Simulation summary

crystal & system & theory & remark & result \\
\hline
clean (001) surface of silicon with 2×1 periodicity & reaction SiH2Cl2(g) → SiHCl2* + H* (dissociative adsorption) at facing atoms of two dimer rows (bare Si and bare Si), 2.36 nm² surface cell & transition-state theory on HSE06-D3(BJ)//r²SCAN+rVV10 & r2SCAN+rVV10 missed its lab check on barriers; a state with two lone dangling bonds may have a lower, spin-polarized form & log10(k/s⁻¹) from the adsorbed state at 1000 °C 11.8 \\
(101) surface of α-cristobalite SiO$_2$ with 4.9 F/nm² & ligand transfer F* + Si(CH3)4 → CH3* + SiF(CH3)3, which hands CH3 to a top Si atom (originally bonded to 3 O and 1 F), 1.63 nm² surface cell & transition-state theory on ωB97M-V//r²SCAN+rVV10 with a CCSD(T) cluster correction & r2SCAN+rVV10 missed its lab check on barriers & log10(k/s⁻¹) from the adsorbed state at 150 °C -20.7; log10(k/s⁻¹) from the adsorbed state at 250 °C -14.5; log10(k/s⁻¹) from the adsorbed state at 350 °C -10.3 \\
otherwise H-covered Si(111) & reaction Cl* + H* → HCl(g) (recombinative desorption) at two neighbouring top atoms (Ge-Cl and Ge-H), 1.15 nm² cell & transition-state theory on rev-vdW-DF2//r²SCAN+rVV10 & r2SCAN+rVV10 missed its lab check on barriers; a state with two lone dangling bonds may have a lower, spin-polarized form; the products lie above the transition state; the saddle may be that of another motion & log10 of the rate coefficient for crossing the barrier, in s⁻¹, at 400 °C 0.0; log10 of the rate coefficient for crossing the barrier, in s⁻¹, at 600 °C 3.4; log10 of the rate coefficient for crossing the barrier, in s⁻¹, at 800 °C 5.5; log10 of the rate coefficient for crossing the barrier, in s⁻¹, at 1000 °C 6.9 \\